Formula & Space group & System & Theory & Remark & Result \\
\hline
bond scission of adsorbed Ni(PF₃)₄ that gives Ni(PF₃)₃* and PF₃* on the Si-terminated (111) surface of NiSi₂ & - & - & r²SCAN+rVV10//rev-vdW-DF2 & this method puts whole depositions too far uphill & reaction energy (each species adsorbed separately) 0.00 eV \\
gaseous RuO(N(CH3)2)F3 & - & - & ωB97M-V//ωB97X-D3(BJ) & - & energy of the triplet relative to the singlet 26.8 kJ/mol \\
the reaction cyclo[CH2CH2CHCHCH]* → CpH* + H* on Mo/N-terminated β-Mo2N(001) & - & - & r²SCAN+rVV10//rev-vdW-DF2 & the same calculation in rev-vdW-DF2 missed its lab check & activation barrier from the adsorbed reactant 0.44 eV \\
2H-WSe2 & P63/mmc & interstitial Ti, in the growth that favours it most, with chemical potentials relative to the elements of -2.1 eV for Ti & r²SCAN+rVV10 with HSE06 band edges & a lower state may be missing; not checked against measurements & formation energy with Fermi level at valence band top (charge +3) 2.68 eV; formation energy with Fermi level at valence band top (charge +2) 2.38 eV; formation energy with Fermi level at valence band top (charge +1) 3.29 eV; formation energy with Fermi level at valence band top (charge 0) 4.78 eV; formation energy with Fermi level in mid gap 3.88 eV \\
chlorine at the coherent Ir(111)//Ru(0001) interphase boundary & - & one solute per 0.77 nm² of interface, lattice-matched at 1:1 surface cells with a 0° twist, mismatch strain of 0.5% and 0.5% taken up by Ru & PBEsol & not checked against measurements; an idealized interface, with no sites tried inside the Ru & segregation energy from a substitutional site in bulk Ir (negative if bound) (most stable site) -0.67 eV \\
reaction Co(acac)2(g) + 3 SiH2Cl2(g) → CoSi2(s) + CH3CHCHC(CH3)O(g) + CH3CCH(g) + SiCl2(g) + HCHO(g) + CO(g) + 4 HCl(g) + H2O(g) & - & acac: acetylacetonate & ωB97M(2) with measured sublimation enthalpies and rev-vdW-DF2's formation energy of the solid & the same calculation in ωB97M-V missed its lab check & reaction enthalpy at 298 K 6.49 eV \\
gas-phase electron-impact dissociative ionization e + Sn(SH)₂ → Sn(SH)⁺ + SH + 2e & - & - & ωB97M-V//ωB97X-D3(BJ) & not checked against measurements & thermochemical threshold energy at 0 K 10.08 eV \\
zero-bias MIM junction of FE Hf₀.₅Zr₀.₅O₂(001) (Pca2_1) with Mo(110) on both sides & - & 8 cation planes thick, ordered alloy, bcc Mo strained to fit the film, abrupt single-domain model, polarization counted from cubic fluorite, with 1/2 O removed for each outermost cation at its top interface, polarized toward the top interface, planes counted from the interface that the polarization points away from & r²SCAN+rVV10 & not checked against measurements & mean cation Bader charge in cation plane 7 2.65 e; mean cation Bader charge in cation plane 8 2.05 e \\
second intermediate in the aqueous cleavage of the Si-N bond of Si(OH)3-N(SiH3)2 (a cluster model of silicon nitride) by two HF & - & 3 further explicit waters, etchant at 1 mol/L, its parts already together, associative path; at this point: adduct & B3LYP-D4/C-PCM & - & Si-N distance (bond to the leaving group) 1.743 Å; Si-F distance (new bond) 1.715 Å; angle between the new bond and the bond to the leaving group 94 degrees \\
borophosphosilicate glass (Si₂₈B₆P₄O₇₅, B:P:Si = 3:2:14) & - & reaction P=O + H2O → P(OH)-OH of one molecule with one P=O bond, for a typical P=O bond of 1.45 Å, d(P–O) = 1.45, 1.56, 1.57, 1.61 Å at the attacked P, doubly bonded O coordinated to 1 P & r²SCAN+rVV10 & this method missed its lab check on reaction energies; the glass is a bond-switching model & free energy of reaction (each gas at 1 bar, 25 °C) 0.46 eV; free energy of reaction (each gas at 1 bar, 400 °C) 1.10 eV; free energy of reaction (each gas at 1 bar, 900 °C) 1.93 eV \\
an adlayer of atomic Br on Si-terminated ZrSi2(021) (axes c < a < b) & - & 0.92 nm² cell & rev-vdW-DF2 & - & work function (7.6 per nm²) 5.23 eV; mean Bader charge per adsorbate (7.6 per nm²) -0.55 e; work function (8.7 per nm²) 5.54 eV; mean Bader charge per adsorbate (8.7 per nm²) -0.53 e; work function (9.8 per nm²) 5.61 eV; mean Bader charge per adsorbate (9.8 per nm²) -0.53 e \\
cyclo[CCH2CH2CHCHCH2CH2CH] adsorbed on Ru(0001) & - & - & rev-vdW-DF2 & - & net Bader charge on the adsorbate -0.66 e; work function change on adsorption (one adsorbate per 1.02 nm²) -1.30 eV; highest harmonic wavenumber of the adsorbate 2982 cm-1 \\
gas-phase ion-pair dissociation e⁻ + SbH₂Br → SbH₂⁺ + Br⁻ + e⁻ & - & - & PBE0-D3(BJ)//ωB97X-D3(BJ) & not checked against measurements & thermochemical threshold energy at 0 K 8.19 eV \\
gaseous NbOF2 & - & name: difluorooxoniobium & binary-encounter-Bethe (BEB) theory on Hartree-Fock orbitals with an ωB97M-V threshold & not checked against measurements; Hartree-Fock's electronic state may differ from DFT's & total electron-impact ionization cross section at 70 eV 6.52 Å²; total electron-impact ionization cross section at 100 eV 6.90 Å²; total electron-impact ionization cross section at 200 eV 6.21 Å²; total electron-impact ionization cross section at 500 eV 4.04 Å²; total electron-impact ionization cross section at 1000 eV 2.56 Å² \\
a-Si₃N₄ surface bearing 4.3 NH₂ groups and 4.3 NH groups per nm² & - & reaction Mo(PhEt)2 → Mo(PhEt)* + PhEt (Mo(PhEt)2 = bis(ethylbenzene)molybdenum) at a full inhibitor layer of butanal (bound by butanal → C4H8O*; 0.9 per nm²), cell footprint 1.16 nm², gas pressure set to 10 Pa & transition-state theory on r²SCAN+rVV10 & not checked against measurements; crowded by its periodic images; from a constrained structure, not a true saddle; its edge-sharing tetrahedra may be unusually reactive; one patch of a glass that a learned potential made; the separated products may be too high; the slab has a lower form; with estimated vibrations & log10 of the net rate per site in s⁻¹, ignoring competing reactions (150 °C) -13.5; log10 of the net rate per site in s⁻¹, ignoring competing reactions (250 °C) -10.3; log10 of the net rate per site in s⁻¹, ignoring competing reactions (350 °C) -8.2 \\
RbAu3Ga2 & Pnma & r2SCAN structure, axes b < c < a & r²SCAN with spin–orbit coupling & - & mean Fermi velocity 4.95 ×10⁵ m/s \\